Simulation summary

According to r2SCAN+U+rVV10, Mg2HfSnO6 (R3) has a ρ of 6.50 g/cm^3.